Computed values

an O vacancy near the interface of amorphous La2O3 on amorphous SiO2, 4.6 Å into the amorphous SiO2 from interface 2, at a site bonded to 2 Si by hybrid DFT (HSE06) (remark: one site in one model; a metastable level; this method missed its lab check) -> 0/-1 trap level above the valence band edge of amorphous La2O3 4.67 eV, CTL (0/-1) depth below the a-La2O3 CBM 0.06 eV, 0/-1 trap level above the valence band edge of amorphous SiO2 6.88 eV, CTL (0/-1) depth below the a-SiO2 CBM 0.60 eV, -1/-2 trap level above the valence band edge of amorphous La2O3 4.43 eV, CTL (-1/-2) depth below the a-La2O3 CBM 0.29 eV
missing O atom near the interface of amorphous La2O3 with amorphous HfO2, 1.3 Å from interface 1 in a-HfO2, coordinated by 3 Hf and 1 La by DFT (r2SCAN) (remark: one site in one model; the glass itself may hold the carrier; the defect moves or rebonds away from this site; a lower structure may be missing; the same calculation in HSE06 missed its lab check) -> +2/0 trap level above the valence band edge of amorphous La2O3 3.25 eV